HSE06 on r2SCAN geometries predicts that Zn on Si's site at the Frank partial of interstitial type in Si [Fd-3m] (Burgers vector 1/3⟨111⟩, line along ⟨110⟩, fault plane (111), core structure: 5/7 ring, with every atom fourfold, one defect per 15.4 Å of line) (remark: not checked against measurements) has a most stable charge state (at the core, Fermi level at mid-gap) of 0.00 e, a most stable charge state (in the bulk, Fermi level at mid-gap) of -1 e, a transition level above the bulk valence band (+1/0, in the bulk) of 0.04 eV, a transition level above the bulk valence band (0/-1, in the bulk) of 0.23 eV and a transition level above the bulk valence band (-1/-2, in the bulk) of 0.65 eV.

rev-vdW-DF2 predicts that the band of the torsion of CH3 bonded to N (mixed with the skeletal bend at N bonded to two C and Si; one mode per cell) at the reacting site after the step Hf-O-H* + SiH(NMe2)3 → Hf-O-SiH(NMe2)2* + HNMe2 (earlier: HfCl4 binds at O-H and loses Cl as HCl, then H2O replaces the grafted group's Cl with OH, releasing HCl (three times)) on OH-terminated α-cristobalite SiO2(101) with 4.9 single Si-OH groups per nm² (1.6 nm² surface cell) (remark: such values missed their lab check in r2SCAN+rVV10; the product may have lower forms) has a harmonic wavenumber of 288 cm-1.

HISS gives C on Si's site next to a vacancy of N in beta-Si3N4 [P63/m] (on the N site with 3 Si neighbours at a mean 1.74 Å, net spin 0 μB at charge -1 and 1 μB at charge -2, in a metastable form at charge -1) (remark: such values missed their lab check) a relaxation energy (charge -1, from the geometry of charge -2) of 0.96 eV, a Huang Rhys factor (charge -1, from the geometry of charge -2) of 11, an effective phonon energy (charge -1, along the -1/-2 configuration coordinate) of 79 meV, a relaxation energy (charge -2, from the geometry of charge -1) of 0.97 eV, a Huang Rhys factor (charge -2, from the geometry of charge -1) of 11 and an effective phonon energy (charge -2, along the -1/-2 configuration coordinate) of 79 meV.

r2SCAN predicts that an O atom (bonded to 1 In, 1 Ga and 1 Zn; 2.49 Å from the defect) at an O vacancy with one H 2.1 Å away (charge -1; as H on metal; the missing O was bonded to 2 In and 1 Ga; the metals nearest to the vacant site are Ga at 1.5 Å, In at 1.7 Å, In at 2.3 Å, Ga at 3.8 Å and In at 3.9 Å) in amorphous In-Ga-Zn oxide (In:Ga:Zn = 2:1:1) (remark: such values missed their lab check; a learned potential made the glass; metals trap two of the electrons, and in HSE06 such forms are almost never as stable as charge +1) has a quadrupole coupling C_Q of ¹⁷O of 5.94 MHz and a field-gradient asymmetry η of 0.75.

r2SCAN predicts that a Zn atom (neighbours O at 1.97, 2.01 and 2.01 Å; H at 1.66 Å; nearest metal Zn at 2.85 Å; 1.66 Å from the defect) at an O vacancy holding two H (charge 0; as two H on metals; the missing O was bonded to 4 Zn; nearest metals Zn at 1.9 Å, Zn at 1.9 Å, Zn at 1.9 Å, Zn at 2.2 Å and Ga at 3.5 Å) in amorphous In-Ga-Zn oxide (In:Ga:Zn = 5:1:6) (remark: not checked against measurements; a learned potential made the glass; with the core hole its sign may differ) has an initial-state Zn 1s binding-energy shift (relative to its element's mean in the defect-free film) of 0.75 eV and an initial-state Zn 1s binding-energy shift (relative to the same atom without the defect) of -0.15 eV.

binary-encounter-Bethe (BEB) theory on G0W0 levels//ωB97X-D3(BJ) gives gaseous WF4(OH) (name: tetrafluoro(hydroxo)tungsten) (remark: not checked against measurements) an electron-impact ionization rate coefficient (Maxwellian electrons, kT = 2 eV) of 9.1e-17 m³/s, an electron-impact ionization rate coefficient (Maxwellian electrons, kT = 3 eV) of 8.7e-16 m³/s, an electron-impact ionization rate coefficient (Maxwellian electrons, kT = 5 eV) of 7.4e-15 m³/s and an electron-impact ionization rate coefficient (Maxwellian electrons, kT = 10 eV) of 5.1e-14 m³/s.

r2SCAN on HSE06 geometries predicts that the Y(Hf)–In(Hf) pair in monoclinic hafnium dioxide [P21/c] (charge -1, spin 1/2, about C1 symmetry, nucleus: Hf with 7 O at 2.03 to 2.24 Å, 2.13 Å from the atom with the most spin) (remark: this charge is never the stable one; the isotropic part lacks core polarization) has an isotropic ¹⁷⁷Hf hyperfine coupling a of -17.1 MHz and an axial ¹⁷⁷Hf hyperfine coupling b (A∥ = a + 2b) of 0.24 MHz.

r2SCAN-D4/SMD//B3LYP-D4 predicts that aqueous Ge-O scission with HF as the etching species (Ge(OH)3-OSiH3 cluster for SiGe oxide) (6 additional explicit water molecules, 1 M etchant, associative mechanism) (remark: this method missed its lab check) has a Gibbs energy barrier at 25 °C (largest rise from the reactants or any minimum reached first) of 29.7 kJ/mol and a log10 of the Eyring rate per bond in s⁻¹ (25 °C, 1 mol/L of etchant) of 7.6.

LDA predicts that yttrium and vanadium co-doped tetragonal-phase ZrO2 (P42/nmc), at 6.25% and 6.25% of cation sites, respectively (σ = 0, single SQS configuration, Zr28Y2V2O64) (remark: not checked against measurements) has a mean optical permittivity of 5.64.

HSE06 on r2SCAN geometries predicts that an H atom (of a hydroxyl; nearest O at 0.975 and 1.93 Å; its O has Ga at 1.91 Å (which has 5 O), Zn at 1.94 Å (4 O)) at interstitial H (charge +1; as a hydroxyl; nearest metals Zn at 2.3 Å, Ga at 2.4 Å, Ga at 2.9 Å, Zn at 3.0 Å and Ga at 3.1 Å) in amorphous ternary oxide containing gallium and zinc in a mole ratio of 2 to 1 (remark: such values missed their lab check, which had only other elements; a learned potential made the glass; includes a lasting rearrangement of the glass) has a quadrupole coupling C_Q of ²H of 0.264 MHz and a field-gradient asymmetry η of 0.11.

r2SCAN+rVV10 predicts that the reaction O-Hf(NMe2)3* + H2O → O-Hf(NMe2)2(OH)* + HNMe2 (co-reactant's ligand exchange; following O-H* + Hf(NMe2)4 → O-Hf(NMe2)3* + HNMe2; the grafted Hf is bonded to one O and one OH of the surface) on amorphous Ta2O5 with 4.7 OH/nm² (1.27 nm² supercell) (remark: this method missed its lab check on barriers; a barrierless path may exist; a lower path may exist; one patch of a glass that a learned potential made; other bonds change too; the starting surface has a lower form) has a reverse barrier (from the adsorbed products) of 1.02 eV and an overall barrier (largest rise from any state to a later one, desorption included) of 0.49 eV.

transition-state theory on RPBE//r2SCAN+rVV10 gives the reaction H* + H* → H2(g) (recombinative desorption) at two bonded surface atoms (Ga-H and N-H) on otherwise clean GaN(10-10), with one Sc atom in the nearest like top site that isn't bonded to the site (1.32 nm² cell) (remark: r2SCAN+rVV10 missed its lab check on barriers) a log10 of the rate constant of crossing the barrier in s⁻¹ (700 °C) of 1.8, a log10 of the rate constant of crossing the barrier in s⁻¹ (900 °C) of 3.8 and a log10 of the rate constant of crossing the barrier in s⁻¹ (1100 °C) of 5.2.